Calculated properties

At the r2SCAN molecular dynamics level, the recoil ejection of HfCl from the surface of monoclinic HfO₂(1̄11), initially bare, with 3.1 HCl per nm² added (outward-normal kick to HfCl (5× Hf-O surface bonds, Hf at −2.47 Å relative to the highest atom), 1.31 nm² cell area, 0 K, one trajectory, 25.35 eV recoil, fragment comprising the kicked atoms and ligands that remained bound to them, less any that dissociated) shows a retarding force on the leaving fragment at 11.8 fs of 4.90 eV/Å, a retarding force on the leaving fragment at 22.3 fs of 6.37 eV/Å, a retarding force on the leaving fragment at 34.3 fs of 7.14 eV/Å, a retarding force on the leaving fragment at 47.8 fs of 7.39 eV/Å, a retarding force on the leaving fragment at 62.8 fs of 6.65 eV/Å and a retarding force on the leaving fragment at 80.8 fs of 2.11 eV/Å. At the r2SCAN molecular dynamics level, the recoil ejection of SiF(OH) from the surface of α-cristobalite SiO2(101) with 4.9 F per nm², then modified (added HF: 0.6 per nm²) (kick along the outward normal to the group SiF(OH) as a whole, which has 2 Si-O bonds to the surface and whose Si lies 1.47 Å below the highest atom, 1.63 nm² cell at 0 K, one trajectory after a recoil of 17.18 eV, the departing fragment being the kicked atoms with any ligands that hung on them, less any that have broken away) shows a retarding force on the leaving fragment at 7.5 fs of 8.57 eV/Å, a retarding force on the leaving fragment at 16.77 fs of 9.50 eV/Å, a retarding force on the leaving fragment at 26.88 fs of 9.20 eV/Å, a retarding force on the leaving fragment at 44.05 fs of 2.44 eV/Å and a retarding force on the leaving fragment at 74.57 fs of -1.71 eV/Å.